[r2SCAN with spin–orbit coupling] ordered CdTe0.75Se0.25 (R3m, rhombohedral), positive charge carriers (holes) (remark: The undoped crystal's own electrons and holes change the coefficient by 10 μV/K or more up to 10¹⁹ per cm³ at 900 K, and the second set's often at heavier doping and lower temperature too. Those values hang on the gap, and on giving electrons and holes the same relaxation time. r2SCAN usually makes a gap too narrow. HSE06 gives these bands a gap of 0.91 eV): maximum S²σ/τ at room temperature for abs(S) ≥ 100 μV/K = 2.7 ×10¹⁰ W/(m K² s), maximum S²σ/τ at 600 K for abs(S) ≥ 100 μV/K = 9.2 ×10¹⁰ W/(m K² s), maximum S²σ/τ at 900 K for abs(S) ≥ 100 μV/K = 22 ×10¹⁰ W/(m K² s)
[r2SCAN and r2SCAN+rVV10] As2P (C2/m, monoclinic): largest ω_LO among the polar modes = 387 cm^-1